Calculated properties

Formula, Symmetry, System, Method, Remark, Result
β-Si3N4, P63/m, "Nb on Si's site, charge 0, spin 1/2, about Cs symmetry, nucleus: Si with 4 N at 1.70 to 1.73 Å, 3.2 Å from the atom with the most spin", HSE, -, net spin on the atom (in its Voronoi cell) 0.007 electrons; net s spin on the atom (in its PAW sphere) 0.003 electrons; net p spin on the atom (in its PAW sphere) 0.005 electrons; net d spin on the atom (in its PAW sphere) 0.001 electrons
wurtzite gallium nitride, P63mc, "fluorine at an interstitial site next to tin at the gallium position, charge +1, spin 1/2, about C1 symmetry, nucleus: F with 1 Ga at 1.90 Å, 1 N at 2.16 Å and 1 Sn at 2.23 Å, part of the defect, 2.16 Å from the atom with the most spin", HSE, -, net spin on the atom (in its Voronoi cell) 0.061 electrons; net s spin on the atom (in its PAW sphere) 0.003 electrons; net p spin on the atom (in its PAW sphere) 0.051 electrons
zinc-blende GaAs, F-43m, "As on Ga's site next to Te on As's site, charge 0, spin 1/2, about C3v symmetry, nucleus: Ga with 4 As at 2.44 to 2.45 Å, 7.13 Å from the atom with the most spin, mean of 3 alike", HSE, -, net spin on the atom (in its Voronoi cell) 0.006 electrons; net s spin on the atom (in its PAW sphere) 0.002 electrons; net p spin on the atom (in its PAW sphere) 0.003 electrons
4H-SiC, P63mc, "Ir on Si's site, 4H polytype, charge 0, spin 1/2, on the hexagonal site of Si, about Cs symmetry, nucleus: C with 4 Si at 1.88 to 1.89 Å, 4.76 Å from the atom with the most spin, mean of 2 alike", r2SCAN on HSE06 geometries, -, net spin on the atom (in its Voronoi cell) 0.019 electrons
rutile tin dioxide, -, "rhodium at the tin position, charge +1, spin 1, about D2h symmetry, nucleus: Sn with 6 O at 2.05 to 2.13 Å, 3.73 Å from the atom with the most spin, mean of 4 alike", r2SCAN on HSE06 geometries, -, net spin on the atom (in its Voronoi cell) -0.001 electrons
monoclinic hafnium oxide, -, "hydrogen at an interstitial site next to tungsten at the hafnium position, charge 0, spin 1/2, about C1 symmetry, nucleus: Hf with 7 O at 2.04 to 2.26 Å, 3.34 Å from the atom with the most spin", HSE, -, net spin on the atom (in its Voronoi cell) 0.005 electrons; net d spin on the atom (in its PAW sphere) 0.005 electrons
diamond (carbon), -, "substitutional gallium atom, charge 0, spin 1/2, about C3v symmetry, nucleus: C with 3 C at 1.50 to 1.52 Å and 1 Ga at 1.78 Å, 2.92 Å from the atom with the most spin, mean of 3 alike", r2SCAN on HSE06 geometries, -, net spin on the atom (in its Voronoi cell) 0.031 electrons
diamond cubic silicon, -, "cobalt at an interstitial site next to a substitutional tin atom, charge +1, spin 1, about C2v symmetry, nucleus: Sn with 4 Si at 2.52 to 2.57 Å and 1 Co at 2.85 Å, part of the defect, 2.85 Å from the atom with the most spin", HSE, -, net spin on the atom (in its Voronoi cell) -0.014 electrons; net s spin on the atom (in its PAW sphere) 0.001 electrons; net p spin on the atom (in its PAW sphere) -0.012 electrons; net d spin on the atom (in its PAW sphere) 0.003 electrons; net f spin on the atom (in its PAW sphere) 0.001 electrons
3C-gallium phosphide, -, "magnesium at the gallium position next to magnesium at the gallium position, charge -1, spin 1/2, about C2v symmetry, nucleus: P with 4 Ga at 2.36 to 2.37 Å, 7.71 Å from the atom with the most spin, mean of 2 alike", PBEsol on HSE06 geometries, probably depends on the cell's size, net spin on the atom (in its Voronoi cell) 0.024 electrons
ZrSiO4, I41/amd, "La on Zr's site next to Y on Zr's site, charge 0, spin 1, about C1 symmetry, nucleus: La with 8 O at 2.30 to 2.48 Å, part of the defect, 4.85 Å from the atom with the most spin", DD-PBE0 on HSE06 geometries, the defect's images may have set the spin's place, net spin on the atom (in its Voronoi cell) 0.015 electrons
ZB indium phosphide, -, "vacant indium site next to nitrogen at the phosphorus position, charge -2, spin 1/2, about Cs symmetry, nucleus: P with 4 In at 2.56 to 2.58 Å, 4.06 Å from the atom with the most spin, mean of 2 alike", HSE, -, net spin on the atom (in its Voronoi cell) 0.039 electrons; net s spin on the atom (in its PAW sphere) 0.002 electrons; net p spin on the atom (in its PAW sphere) 0.022 electrons
HfZrO4, Pc, "Sc on Hf's site next to Ta on Hf's site, polar orthorhombic phase, Hf and Zr in alternate (001) planes, charge +1, spin 1/2, about C1 symmetry, nucleus: Hf with 7 O at 2.04 to 2.25 Å, 2.25 Å from the atom with the most spin", r2SCAN on HSE06 geometries, -, net spin on the atom (in its Voronoi cell) -0.012 electrons
cubic yttrium oxide, Ia-3, "vacant yttrium site next to germanium at the yttrium position, charge -1, spin 1/2, on the Y site with 6 O at a mean 2.28 Å and the Y site with 6 O at a mean 2.28 Å, about C1 symmetry, nucleus: Y with 6 O at 2.20 to 2.50 Å, 2.22 Å from the atom with the most spin", r2SCAN on HSE06 geometries, this charge is never the stable one, net spin on the atom (in its Voronoi cell) -0.009 electrons
diamond-cubic germanium, Fd-3m, "substitutional sulfur atom next to a substitutional aluminum atom, at the measured lattice, charge 0, spin 1/2, about C3v symmetry, nucleus: Ge with 4 Ge at 2.45 Å, 6.1 Å from the atom with the most spin, mean of 6 alike", PBEsol on HSE06 geometries, the cell is far too small for this state; sensitive to the k-mesh, net spin on the atom (in its Voronoi cell) 0.012 electrons
argutite (germanium dioxide), -, "nitrogen at the oxygen position next to nitrogen at the oxygen position, charge +1, spin 1/2, about C1 symmetry, nucleus: Ge with 5 O at 1.84 to 1.93 Å and 1 N at 1.93 Å, 1.93 Å from the atom with the most spin", DD-PBE0 on HSE06 geometries, this charge is never the stable one, net spin on the atom (in its Voronoi cell) -0.005 electrons
monoclinic ZrO2, P21/c, "C on O's site next to Si on Zr's site, charge +1, spin 1/2, on the O site with 4 Zr at a mean 2.21 Å, about C1 symmetry, nucleus: C with 1 O at 1.43 Å, 1 Si at 1.86 Å and 2 Zr at 2.38 to 2.79 Å, part of the defect and with the most spin", r2SCAN on HSE06 geometries, this charge is never the stable one, net spin on the atom (in its Voronoi cell) 0.722 electrons
zinc-blende Si0.5Ge0.5, -, "nickel at the silicon position, an ordered alloy, charge -2, spin 1, about C3v symmetry, nucleus: Ge with 1 Ni at 2.33 Å and 3 Si at 2.37 Å, 2.33 Å from the atom with the most spin", r2SCAN on HSE06 geometries, -, net spin on the atom (in its Voronoi cell) 0.000 electrons
alpha-Al2O3, R-3c, "C on O's site next to Y on Al's site, charge 0, spin 1, about C1 symmetry, nucleus: Y with 5 O at 2.06 to 2.33 Å and 1 C at 2.35 Å, part of the defect, 2.35 Å from the atom with the most spin", PBEsol on HSE06 geometries, -, net spin on the atom (in its Voronoi cell) 0.074 electrons
hexagonal lanthanum oxide, -, "vacant oxygen site next to strontium at the lanthanum position, charge 0, spin 1/2, on the O site with 6 La at a mean 2.73 Å, about Cs symmetry, nucleus: La with 7 O at 2.35 to 2.73 Å, 3.82 Å from the atom with the most spin, mean of 2 alike", PBEsol on HSE06 geometries, -, net spin on the atom (in its Voronoi cell) 0.001 electrons
c-indium oxide, -, "zinc at the indium position next to magnesium at the indium position, charge -1, spin 1/2, on the In site with 6 O at a mean 2.18 Å and the In site with 6 O at a mean 2.19 Å, about C1 symmetry, nucleus: In with 6 O at 2.13 to 2.25 Å, 4.8 Å from the atom with the most spin", DD-PBE0 on HSE06 geometries, this charge is never the stable one, net spin on the atom (in its Voronoi cell) 0.000 electrons
w-aluminum nitride, -, "zirconium at the aluminum position next to beryllium at the aluminum position, charge +1, spin 1/2, about C1 symmetry, nucleus: Zr with 5 N at 2.02 to 2.90 Å, part of the defect, 3.79 Å from the atom with the most spin", HSE, -, net spin on the atom (in its Voronoi cell) -0.001 electrons; net d spin on the atom (in its PAW sphere) -0.001 electrons
antiferrodistortive strontium titanate, -, "cobalt at the titanium position, charge -1, spin 2, about C1 symmetry, nucleus: Ti with 6 O at 1.87 to 2.06 Å, 3.88 Å from the atom with the most spin", HSE, the ground state is unsure; some of the distortion may be the host's own, net spin on the atom (in its Voronoi cell) 0.012 electrons; net s spin on the atom (in its PAW sphere) 0.002 electrons; net p spin on the atom (in its PAW sphere) 0.003 electrons; net d spin on the atom (in its PAW sphere) 0.011 electrons